Calculated properties

formula	system	theory	remark	result
Cu–Y pair (neutral atoms, isolated)	lowest electronic state found, relative to the separate atoms	scalar-relativistic Hartree-Fock	not checked against measurements	interaction energy at a separation of 0.25 Å 11441.1 eV; interaction energy at a separation of 0.3 Å 7393.6 eV; interaction energy at a separation of 0.35 Å 4935.0 eV; interaction energy at a separation of 0.4 Å 3449.6 eV; interaction energy at a separation of 0.45 Å 2461.3 eV; interaction energy at a separation of 0.5 Å 1794.5 eV
an isolated pair of neutral Mg and Ru atoms	lowest electronic state found, relative to the separate atoms	scalar-relativistic MP2	not checked against measurements; less sure, as one determinant describes the pair poorly	interaction energy at a separation of 0.6 Å 574.3 eV; interaction energy at a separation of 2 Å 0.156 eV
Ne–Ru pair (neutral atoms, isolated)	lowest electronic state found, relative to the separate atoms	scalar-relativistic ωB97M-V	not checked against measurements	interaction energy at a separation of 3 Å 0.044 eV
an isolated pair of neutral F and Al atoms	lowest electronic state found, relative to the separate atoms	scalar-relativistic ωB97M-V	not checked against measurements	interaction energy at a separation of 0.35 Å 815.6 eV; interaction energy at a separation of 0.4 Å 574.0 eV; interaction energy at a separation of 0.45 Å 415.5 eV; interaction energy at a separation of 0.5 Å 309.3 eV; interaction energy at a separation of 0.6 Å 186.0 eV; interaction energy at a separation of 0.7 Å 122.6 eV
an isolated pair of neutral Cs and Lu atoms	lowest electronic state found, relative to the separate atoms	scalar-relativistic ωB97M-V	not checked against measurements	interaction energy at a separation of 0.4 Å 8376.8 eV; interaction energy at a separation of 0.45 Å 5763.3 eV; interaction energy at a separation of 0.5 Å 4099.2 eV; interaction energy at a separation of 0.6 Å 2230.5 eV; interaction energy at a separation of 0.7 Å 1270.1 eV; interaction energy at a separation of 0.8 Å 752.6 eV
La–Ta pair (neutral atoms, isolated)	lowest electronic state found, relative to the separate atoms	scalar-relativistic CCSD(T)	not checked against measurements	interaction energy at a separation of 0.4 Å 8667.7 eV; interaction energy at a separation of 0.7 Å 1340.7 eV; interaction energy at a separation of 0.8 Å 793.5 eV; interaction energy at a separation of 0.9 Å 488.4 eV; interaction energy at a separation of 1 Å 307.7 eV
He–B pair (neutral atoms, isolated)	lowest electronic state found, relative to the separate atoms	scalar-relativistic CCSD(T)	not checked against measurements	interaction energy at a separation of 0.05 Å 2223.4 eV; interaction energy at a separation of 0.07 Å 1445.7 eV; interaction energy at a separation of 0.1 Å 892.4 eV; interaction energy at a separation of 0.125 Å 650.6 eV; interaction energy at a separation of 0.15 Å 497.6 eV; interaction energy at a separation of 0.2 Å 318.3 eV
an isolated pair of neutral Mn and Hg atoms	lowest electronic state found, relative to the separate atoms	scalar-relativistic LDA	not checked against measurements	interaction energy at a separation of 0.7 Å 756.8 eV; interaction energy at a separation of 0.8 Å 439.6 eV; interaction energy at a separation of 0.9 Å 267.0 eV; interaction energy at a separation of 1 Å 168.1 eV; interaction energy at a separation of 1.1 Å 108.8 eV; interaction energy at a separation of 1.2 Å 72.02 eV
Be–Bi pair (neutral atoms, isolated)	lowest electronic state found, relative to the separate atoms	scalar-relativistic MP2	not checked against measurements; lacks spin-orbit coupling, which matters here	interaction energy at a separation of 0.8 Å 130.3 eV; interaction energy at a separation of 0.9 Å 83.22 eV; interaction energy at a separation of 1 Å 54.54 eV; interaction energy at a separation of 1.1 Å 36.54 eV; interaction energy at a separation of 1.2 Å 24.83 eV; interaction energy at a separation of 1.3 Å 17.01 eV
an isolated pair of neutral C and Si atoms	lowest electronic state found, relative to the separate atoms	scalar-relativistic r2SCAN	not checked against measurements	interaction energy at a separation of 1.3 Å 0.559 eV; interaction energy at a separation of 1.4 Å -1.942 eV; interaction energy at a separation of 1.5 Å -3.541 eV
an isolated pair of neutral Cl and Hf atoms	lowest electronic state found, relative to the separate atoms	scalar-relativistic ωB97M-V	not checked against measurements	interaction energy at a separation of 0.7 Å 535.0 eV; interaction energy at a separation of 0.8 Å 329.4 eV; interaction energy at a separation of 0.9 Å 205.6 eV
He–Br pair (neutral atoms, isolated)	lowest electronic state found, relative to the separate atoms	scalar-relativistic LDA	not checked against measurements	interaction energy at a separation of 2.2 Å 0.064 eV; interaction energy at a separation of 2.4 Å -0.008 eV; interaction energy at a separation of 2.6 Å -0.030 eV; interaction energy at a separation of 2.8 Å -0.032 eV
Cr–Os pair (neutral atoms, isolated)	lowest electronic state found, relative to the separate atoms	scalar-relativistic MP2	not checked against measurements	interaction energy at a separation of 0.9 Å 216.6 eV
Ar–Sr pair (neutral atoms, isolated)	lowest electronic state found, relative to the separate atoms	scalar-relativistic LDA	not checked against measurements	interaction energy at a separation of 2 Å 3.998 eV; interaction energy at a separation of 2.2 Å 1.899 eV; interaction energy at a separation of 2.4 Å 0.911 eV; interaction energy at a separation of 2.6 Å 0.454 eV; interaction energy at a separation of 2.8 Å 0.237 eV; interaction energy at a separation of 3 Å 0.125 eV
Sn–Xe pair (neutral atoms, isolated)	lowest electronic state found, relative to the separate atoms	scalar-relativistic MP2	not checked against measurements	interaction energy at a separation of 2.4 Å 1.869 eV; interaction energy at a separation of 2.6 Å 0.786 eV; interaction energy at a separation of 2.8 Å 0.256 eV; interaction energy at a separation of 3 Å 0.012 eV; interaction energy at a separation of 3.25 Å -0.099 eV
Sc–W pair (neutral atoms, isolated)	lowest electronic state found, relative to the separate atoms	scalar-relativistic PBE0	not checked against measurements	interaction energy at a separation of 0.3 Å 8775.5 eV; interaction energy at a separation of 0.35 Å 5854.8 eV; interaction energy at a separation of 0.4 Å 4007.6 eV; interaction energy at a separation of 0.45 Å 2798.6 eV; interaction energy at a separation of 0.5 Å 2004.0 eV; interaction energy at a separation of 0.6 Å 1098.5 eV
an isolated pair of neutral Cl and Rh atoms	lowest electronic state found, relative to the separate atoms	scalar-relativistic LDA	not checked against measurements	interaction energy at a separation of 0.25 Å 8170.9 eV; interaction energy at a separation of 0.3 Å 5413.1 eV; interaction energy at a separation of 0.35 Å 3756.7 eV; interaction energy at a separation of 0.4 Å 2614.9 eV; interaction energy at a separation of 0.45 Å 1868.8 eV; interaction energy at a separation of 0.5 Å 1372.5 eV
isolated neutral Ru–Ru diatomic system	lowest electronic state found, relative to the separate atoms	scalar-relativistic LDA	not checked against measurements	interaction energy at a separation of 0.3 Å 11314.7 eV; interaction energy at a separation of 0.35 Å 7771.2 eV; interaction energy at a separation of 0.4 Å 5371.8 eV; interaction energy at a separation of 0.45 Å 3791.0 eV; interaction energy at a separation of 0.5 Å 2767.9 eV; interaction energy at a separation of 0.6 Å 1573.4 eV
Ti–V pair (neutral atoms, isolated)	lowest electronic state found, relative to the separate atoms	scalar-relativistic r2SCAN	not checked against measurements; r2SCAN's free Ti atom has a configuration that isn't the lowest in CCSD(T); r2SCAN's free V atom has a configuration that isn't the lowest in CCSD(T)	interaction energy at a separation of 0.8 Å 161.9 eV; interaction energy at a separation of 0.9 Å 97.02 eV; interaction energy at a separation of 1 Å 57.22 eV; interaction energy at a separation of 1.1 Å 33.28 eV; interaction energy at a separation of 1.2 Å 18.38 eV; interaction energy at a separation of 1.3 Å 9.222 eV
Ni–Ga pair (neutral atoms, isolated)	lowest electronic state found, relative to the separate atoms	scalar-relativistic LDA	not checked against measurements	interaction energy at a separation of 1.2 Å 31.43 eV; interaction energy at a separation of 1.3 Å 17.70 eV; interaction energy at a separation of 1.4 Å 9.280 eV; interaction energy at a separation of 1.5 Å 4.058 eV; interaction energy at a separation of 1.6 Å 0.824 eV; interaction energy at a separation of 1.8 Å -2.305 eV
Mg–Os pair (neutral atoms, isolated)	lowest electronic state found, relative to the separate atoms	scalar-relativistic r2SCAN	not checked against measurements; lacks spin-orbit coupling, which matters here	interaction energy at a separation of 1.5 Å 12.45 eV; interaction energy at a separation of 1.6 Å 8.068 eV; interaction energy at a separation of 1.8 Å 3.112 eV; interaction energy at a separation of 2 Å 0.368 eV; interaction energy at a separation of 2.2 Å -0.881 eV; interaction energy at a separation of 2.4 Å -1.320 eV
Rb–Cd pair (neutral atoms, isolated)	lowest electronic state found, relative to the separate atoms	scalar-relativistic ωB97M-V	not checked against measurements	interaction energy at a separation of 2.2 Å 3.769 eV; interaction energy at a separation of 2.4 Å 2.299 eV; interaction energy at a separation of 2.6 Å 1.358 eV; interaction energy at a separation of 2.8 Å 0.761 eV; interaction energy at a separation of 3 Å 0.393 eV; interaction energy at a separation of 3.25 Å 0.134 eV
an isolated pair of neutral H and La atoms	lowest electronic state found, relative to the separate atoms	scalar-relativistic PBE0	not checked against measurements	interaction energy at a separation of 1.2 Å 4.123 eV; interaction energy at a separation of 1.3 Å 1.798 eV; interaction energy at a separation of 1.4 Å 0.201 eV; interaction energy at a separation of 1.5 Å -0.899 eV; interaction energy at a separation of 1.6 Å -1.646 eV
Ni–Ta pair (neutral atoms, isolated)	lowest electronic state found, relative to the separate atoms	scalar-relativistic LDA	not checked against measurements	interaction energy at a separation of 0.35 Å 7292.2 eV; interaction energy at a separation of 0.4 Å 4904.7 eV; interaction energy at a separation of 0.45 Å 3408.2 eV; interaction energy at a separation of 0.5 Å 2435.4 eV; interaction energy at a separation of 0.6 Å 1299.7 eV; interaction energy at a separation of 0.7 Å 700.9 eV